Computed values

We ran RPBE on rescaled r²SCAN geometries on a free-standing 1.24 nm thick (111) film of copper (space group Fm3̄m) (6 atomic planes, ordered array of 9 F adatoms per nm² on the upper surface, at 300 K, current flow in the [12̄1] direction) (remark: not checked against measurements) and found that its ballistic conductance per width is 15.3 G₀/nm, its ballistic conductance per cross-sectional area is 0.931 ×10¹⁵ S/m², its ratio to the bulk's ballistic conductance per area is 0.868, its ratio to the bulk's conductivity (at the same constant relaxation time) is 0.719 and its ratio to the clean film's ballistic conductance (along the same crystal direction) is 0.873.

When a free-standing 1.19 nm thick (0001) film of cobalt (space group P6₃/mmc) (thickness 6 ML, temperature 300 K, current direction [11̄00]) is calculated with r²SCAN on rescaled PBEsol geometries (remark: not checked against measurements; a lower magnetic state may have been missed), the ballistic conductance per width is 14.9 G₀/nm, the ballistic conductance per cross-sectional area is 0.963 ×10¹⁵ S/m², the ratio to the bulk's ballistic conductance per area is 0.936, the ratio to the bulk's conductivity (at the same constant relaxation time) is 1.11 and the share of the ballistic conductance in the majority spin channel is 55 %.

We ran RPBE on rescaled r²SCAN geometries on a free-standing 0.69 nm thick (111) film of Al (space group Fm-3m) (3 atomic layers, 300 K, current along [10-1]) (remark: not checked against measurements) and found that its ballistic conductance per width is 10.7 G₀/nm, its ballistic conductance per cross-sectional area is 1.18 ×10¹⁵ S/m², its ratio to the bulk's ballistic conductance per area is 0.818 and its ratio to the bulk's conductivity (at the same constant relaxation time) is 0.686.

We ran PBEsol + non-self-consistent spin-orbit coupling on rescaled r²SCAN geometries on a free-standing 0.68 nm thick (110) film of iridium (space group Fm3̄m) (5 atomic planes, ordered array of 9.5 F adatoms per nm² on the upper surface, at 300 K, current flow in the [001] direction) (remark: not checked against measurements; functionals differ widely on its moments) and found that its ballistic conductance per width (Fermi level shifted by -0.2 eV) is 8.13 G₀/nm, its ballistic conductance per width (Fermi level shifted by -0.1 eV) is 8.49 G₀/nm, its ballistic conductance per width (Fermi level shifted by +0.1 eV) is 7.53 G₀/nm and its ballistic conductance per width (Fermi level shifted by +0.2 eV) is 7.44 G₀/nm.